ZrFe$_6$Ge$_6$ (P6/mmm, #191), ε$_{biax}$ = +2.4% in the (11-20) plane, all other strains zero
functional: LDA (VWN)
magnetic moment per atom: 0.87 μB/atom

BaNi$_2$P$_2$O$_8$ (R-3, #148), +1% (10-10) biaxial strain
functional: vdW-DF-cx
magnetic moment per atom: 0.00 μB/atom

FeI2, sheet, +1.2% biaxial strain in its plane
functional: PBE
magnetic moment per atom: 1.33 μB/atom

YCr$_3$Co$_4$O$_{12}$ (Im-3, #204)
functional: r2SCAN
magnetic moment per atom: 0.45 μB/atom

SrMn$_2$BiO$_6$ (I4mm, #107), ε_[100] = -3.6%, uniaxial
functional: PBEsol+U
magnetic moment per atom: 0.70 μB/atom

Na$_4$TlMnO$_4$ (Pmn2$_1$, #31)
functional: PBE+U
magnetic moment per atom: 0.40 μB/atom

Nb$_4$Cr$_2$Zn$_7$ (R-3m, #166)
functional: PBE
magnetic moment per atom: 0.00 μB/atom

Hf2VSnSe8 (P-3m1)
functional: vdW-DF-cx
magnetic moment per atom: 0.09 μB/atom

fcc Fe (Fm-3m)
functional: AM05
remark: not the ground state
magnetic moment per atom: 0.48 μB/atom
expt.: Fe (fcc, Fm-3m): saturation moment per atom 2.5 μB (film, metastable fcc, epitaxial, high-spin, lattice constant 3.65 A)

Zr$_2$CrB$_2$ (P4/mbm, #127), +2% (001) biaxial strain
functional: PBEsol
remark: not the ground state
magnetic moment per atom: 0.18 μB/atom

NiPd (P-3m1), -2.25% uniaxial strain along [1-100]
functional: PBE
magnetic moment per atom: 0.51 μB/atom

CrAsO$_4$ (I-4, #82)
functional: HSE03
magnetic moment per atom: 0.50 μB/atom

CoNi$_3$B$_2$ (C2, #5), -3.6% (100) biaxial strain
functional: PBE
magnetic moment per atom: 0.00 μB/atom

TaRuAlCo (Pmmm), on the lattice of TaRuIrCo
functional: LDA
magnetic moment per atom: 0.00 μB/atom

FeCo$_2$Pt$_2$ (I4/mmm, #139)
functional: PBE
magnetic moment per atom: 1.41 μB/atom

MgCdMnO$_3$ (P3m1, #156)
functional: PW91
magnetic moment per atom: 0.82 μB/atom

VTiNbO$_6$ (Cm, #8), +3% (001) biaxial strain
functional: PBE
magnetic moment per atom: 0.22 μB/atom

MnFePd$_6$ (P4/mmm, #123)
functional: PBEsol
magnetic moment per atom: 1.09 μB/atom

Co2Ni2Al3 (R-3m), +2.4% biaxial strain in the (0001) plane, other dimensions held
functional: PBEsol
remark: doubtful
magnetic moment per atom: 0.41 μB/atom

Co$_2$PtNi$_2$ (R3m, #160), +3.6% (11-20) biaxial strain
functional: PBEsol
magnetic moment per atom: 1.00 μB/atom

Mn$_3$Cu$_3$ZnAl$_5$ (P4mm, #99)
functional: PBEsol
magnetic moment per atom: 0.53 μB/atom

Mg2CdFeO4 (P4/mmm)
functional: HSE06
magnetic moment per atom: 0.50 μB/atom

1T-MnTe$_2$
functional: HSE06
magnetic moment per atom: 1.05 μB/atom

InCoO$_3$ (Pm-3m, #221)
functional: LDA
magnetic moment per atom: 0.29 μB/atom

V$_2$Bi$_2$Al$_2$O$_9$ (Pbam, #55)
functional: PBE+U
magnetic moment per atom: 0.00 μB/atom

Co3Ag (P-6m2)
functional: LDA
magnetic moment per atom: 1.16 μB/atom

Ba$_3$VRh$_2$O$_9$ (P6$_3$/mmc, #194)
functional: r2SCAN
magnetic moment per atom: 0.07 μB/atom

CoCuIn (P6$_3$/mmc, #194)
functional: PBE
magnetic moment per atom: 0.39 μB/atom

Sr2HfRuO6 (I4/m), uniaxial strain ∥ [100]: +0.8%
functional: RPBE
magnetic moment per atom: 0.20 μB/atom

FeLa$_2$BiO$_6$ (R-3, #148), ε_[1-100] = -0.8%, uniaxial
functional: PBEsol
magnetic moment per atom: 0.50 μB/atom

Mn$_2$AuGe (P4/mmm, #123)
functional: LDA
magnetic moment per atom: 0.00 μB/atom

NaCr$_4$AgO$_8$ (Pmmn, #59)
functional: r2SCAN
magnetic moment per atom: 0.71 μB/atom